| formula | symmetry | theory | largest single-site spin moment (m_max) [μB] |
|---|---|---|---|
| Mn2SbFeO6 | P21/c | r2SCAN | 4.520 |